Simulation summary

Q: What does r2SCAN give for Bi₂K₅F₁₂ in No. 12?
A: The potassium 3p occupation number per atom is 6.0, the barycentre of the filled part of the K 3p band referenced to the Fermi energy is -11.44 eV, the bismuth 6s occupation number per atom is 1.7, the barycentre of the filled part of the Bi 6s band referenced to the Fermi energy is -7.62 eV, the bismuth 6p occupation number per atom is 1.0 and the barycentre of the filled part of the Bi 6p band referenced to the Fermi energy is -4.40 eV.

Q: What does r2SCAN give for Cu3MoO3F3 in R3?
A: The copper 3d occupation number per atom is 9.7, the centroid of the occupied Cu 3d PDOS (E_VBM = 0) is -0.98 eV, the molybdenum 4d occupation number per atom is 3.5, the centroid of the occupied Mo 4d PDOS (E_VBM = 0) is -5.79 eV, the oxygen 2p occupation number per atom is 4.9 and the centroid of the occupied O 2p PDOS (E_VBM = 0) is -5.61 eV.

Q: What does r2SCAN+rVV10 give for Cs₃AsBr₆ in No. 14?
A: The cesium 5p occupation number per atom is 6.0, the centroid of the occupied Cs 5p PDOS (E_VBM = 0) is -7.00 eV, the arsenic 4s occupation number per atom is 2.0, the centroid of the occupied As 4s PDOS (E_VBM = 0) is -9.22 eV, the arsenic 4p occupation number per atom is 2.4 and the bromine 4p occupation number per atom is 5.5.

Q: What does r2SCAN give for NaLiThS3 in P21/m?
A: The thorium 6d occupation number per atom is 2.3, the thorium 5f occupation number per atom is 0.7, the centroid of the occupied Th 5f PDOS (E_VBM = 0) is -1.01 eV, the sulfur 3p occupation number per atom is 4.9 and the centroid of the occupied S 3p PDOS (E_VBM = 0) is -1.37 eV.